According to r²SCAN, PrCoIn<sub>2</sub> (No. 65) has an enthalpy of formation of -0.32 eV per atom.
According to r²SCAN, BaIn<sub>2</sub>Se<sub>4</sub> (No. 66) has an enthalpy of formation of -1.26 eV per atom.
At the r²SCAN level, BiSbS (C2/m) shows an enthalpy of formation of -0.22 eV per atom.
According to r²SCAN, Sr<sub>2</sub>Sc<sub>2</sub>O<sub>5</sub> (No. 51) (NSP calculation) has an enthalpy of formation of -3.41 eV per atom.
At the r2SCAN+U level, PdTiO<sub>2</sub> (No. 51) shows an enthalpy of formation of -2.43 eV per atom.
At the r²SCAN level, Mn2RhIr (P4/mmm) shows an enthalpy of formation of -0.44 eV per atom.
At the HSE level, Ba<sub>2</sub>NbMoO<sub>6</sub> (No. 194) shows an enthalpy of formation of -2.72 eV per atom.
According to r2SCAN+rVV10, Ni3Ga2Sb4 (P-3m1) has an enthalpy of formation of -0.23 eV per atom.
At the r²SCAN level, BaTe<sub>3</sub> (No. 113) shows an enthalpy of formation of -1.07 eV per atom.
At the r2SCAN+rVV10 level, CuAuSe (C2/c) shows an enthalpy of formation of -0.11 eV per atom.
At the r²SCAN level, LaGe<sub>3</sub>N<sub>5</sub> (No. 33) shows an enthalpy of formation of -0.55 eV per atom.
According to r2SCAN+rVV10, W<sub>2</sub>As<sub>3</sub> (No. 12) (NSP calculation) has an enthalpy of formation of -0.06 eV per atom.